Q: What does DFT (PBEsol) give for Sc<sub>2</sub>NbMo<sub>3</sub> (R-3m)?
A: The elastic stiffness c33 is 231.4 GPa, the elastic stiffness c44 is 39.73 GPa, the polycrystalline Poisson's ratio ν (Hill average) is 0.367, the longitudinal wave speed c<sub>L</sub> in a polycrystal is 5.549 km/s, the polycrystalline transverse sound velocity is 2.542 km/s and the θ<sub>D</sub> from elastic constants is 324.4 K.